When the reaction MoCl5 → MoCl4* + Cl* at a full inhibitor layer of bis(dimethylamino)dimethylsilane (bound by SiMe2(NMe2)2 → SiC6H17N2* + ½ H2; 1.2 per nm²) on bare Pt(111) (1.67 nm² cell) is calculated with optB88-vdW//r2SCAN+rVV10 (remark: not checked against measurements), the reaction energy with the products still adsorbed, referenced to the separated reactants is -3.10 eV.
When the reaction MoCl5 → MoCl4* + Cl* at a full inhibitor layer of (dimethylamino)trimethylsilane (bound by SiMe3(NMe2) + H* → SiC3H9* + C2H7N; 2.7 per nm²) on amorphous WO3 with 4.1 OH per nm² (a model of tungsten's native oxide) (1.46 nm² cell) is calculated with r2SCAN+rVV10 (remark: not checked against measurements; a surface atom is drawn up, over an unknown barrier; one patch of a glass that a learned potential made), the reaction energy with the products still adsorbed, referenced to the separated reactants is -0.30 eV.
We ran r2SCAN+rVV10//rev-vdW-DF2 on H atom transfer from adsorbed CH$_3$CCH$_2$ to the Al-terminated θ-CuAl$_2$(001) surface, leaving CH$_3$CCH* (remark: not checked against measurements) and found that its reaction energy relative to isolated adsorbed species, without coadsorbate interactions is 0.55 eV.
We ran optB88-vdW//rev-vdW-DF2 on decomposition of surface-bound cyclo[C(C(C)(CH$_2$))CCHC(CH$_3$)(O)CHCH] to adsorbed cyclo[C(C(C)(CH$_2$))CCC(CH$_3$)(O)CHCH] and adsorbed H over Ru(10$\bar{1}$1) (remark: not checked against measurements) and found that its reaction energy relative to isolated adsorbed species, without coadsorbate interactions is -0.06 eV.
We ran HSE06-D3(BJ)//r2SCAN+rVV10 on the reaction O-H* + HfCl4 → O-HfCl3* + HCl at a full inhibitor layer of butylphosphonic acid (bound by BuPO3H2 + OH* → PC4H10O3* + H2O; 4.7 per nm²), less one molecule per cell, on amorphous Ta$_2$O$_5$ surface with an OH density of 4.7 nm⁻² (A = 1.27 nm² per cell) (remark: not checked against measurements; one patch of a glass that a learned potential made; the reference layer relaxed to a lower form; the slab has a lower form) and found that its reaction energy to the fully separated products, referenced to the separated reactants is 0.27 eV.
We ran r2SCAN+rVV10//rev-vdW-DF2 on the reaction Pt(CH3)3(Cp)* → Pt(CH2)(CH3)2(Cp)* + H* on Si-terminated PtSi(011) (axes b < a < c) (remark: this method puts whole depositions too far uphill) and found that its reaction energy relative to isolated adsorbed species, without coadsorbate interactions is -2.67 eV.
We ran r2SCAN+rVV10 on the reaction Hf-O + HF → Hf-F + H-O of one molecule with one Hf-O bond in amorphous Hf2Si2O5N2 (lowest found in a search over such bonds) (remark: this method missed its lab check on reaction energies; a learned potential made the glass; the search is unsure in glasses with a metal; the attacked bond doesn't fully break) and found that its energy change on reaction, starting from the free gas and the gas-free glass (negative when favoured) is -2.71 eV.
We ran rev-vdW-DF2 on the elementary step Si$_3$H$_8$* → SiH$_3$SiH$_2$* + SiH$_3$* on CoSi(100) with mixed Co/Si termination (remark: not checked against measurements; an adsorbate has partly split) and found that its reaction energy relative to isolated adsorbed species, without coadsorbate interactions is -0.33 eV.
We ran rev-vdW-DF2//r2SCAN+rVV10 on the reaction Mo(MeCp)(CO)2(NO) → Mo(MeCp)(CO)(NO)* + CO (Mo(MeCp)(CO)2(NO) = dicarbonyl(methylcyclopentadienyl)(nitrosyl)molybdenum) on amorphous TiO$_2$ surface with an OH density of 4.1 nm⁻² (A = 1.46 nm² per cell) (remark: not checked against measurements; one patch of a glass that a learned potential made) and found that its reaction energy with the products still adsorbed, referenced to the separated reactants is 0.46 eV, its reaction energy to the fully separated products, referenced to the separated reactants is 0.57 eV, its E(separated products) − E(separated reactants), with the surface annealed is 0.43 eV and its desorption energy of the gaseous by-product is 0.11 eV.
When the dissociation step Mo(NH$_2$)Cl(ad) → MoCl(ad) + NH$_2$(ad) on β-Mo$_2$N(001) with mixed Mo/N termination is calculated with rev-vdW-DF2 (remark: this method puts whole depositions too far uphill; the program warned about an electronic state), the reaction energy relative to isolated adsorbed species, without coadsorbate interactions is 0.68 eV.
We ran r2SCAN+rVV10//rev-vdW-DF2 on the reaction Co(Me-amd)* + H* → Co* + HMe-amd* on Co(0001) (HMe-amd: N,N'-dimethylacetamidine, Me-amd: N,N'-dimethylacetamidinate) (remark: this method puts whole depositions too far uphill) and found that its reaction energy relative to isolated adsorbed species, without coadsorbate interactions is 0.46 eV.
When the reaction Si-H* + HfCp(NMe2)3 → Si-Hf(C5H5)(NMe2)2* + HNMe2 (HfCp(NMe2)3 = (cyclopentadienyl)tris(dimethylamido)hafnium) on Si(100) (2×1) reconstructed surface with every dimer atom capped by one H (A = 1.18 nm² per cell) is calculated with rev-vdW-DF2//r2SCAN+rVV10 (remark: not checked against measurements), the reaction energy with the products still adsorbed, referenced to the separated reactants is -0.44 eV, the reaction energy to the fully separated products, referenced to the separated reactants is -0.12 eV and the desorption energy of the gaseous by-product is 0.32 eV.